Simulation summary

Compound & Case & Method & Remark & log10 of the equilibrium fractional coverage by the intact molecule at 250 °C, ignoring reactions \\
\hline
Ru(0001) (clean surface) & HfCl4 adsorbed on a full inhibitor layer of butylsilane (bound by SiH3(nBu) → SiC4H10* + H2; 6.3 per nm²), 1.57 nm² cell, gas at 10 Pa & transition-state theory on rev-vdW-DF2//r2SCAN+rVV10 & not checked against measurements; the reference layer relaxed to a lower form; with estimated vibrations & -10.5 \\